Simulation summary

Within HSE06 hybrid DFT, a near-interface O_i at the GaN(0001)/Al2O3 interface (3.1 Å into the amorphous Al2O3 from interface 1, the Ga face, (0001), of GaN against Al2O3, bonded to 2 Al + 1 O at charge 0, bonded to 3 Al at charge -2) (remark: one site in one model; shallow levels aren't counted) is found to have a stable defect charge at E_F − E_V = 0, with E_V that of GaN of 0.00 e and a favored charge state under n-type-limit conditions, E_F = E_C of GaN of -2 e.
an O vacancy near the interface of SiO2 on the polar faces of GaN (1.4 Å into the amorphous SiO2 from interface 2, the N face, (000-1), of GaN against SiO2, at a site bonded to 2 Si) was studied in HISS (remark: one site in one model; shallow levels aren't counted; includes a wider rearrangement of the stack), where its stable defect charge at E_F − E_V = 0, with E_V that of GaN equals 2 e and its favored charge state under n-type-limit conditions, E_F = E_C of GaN equals 0.00 e.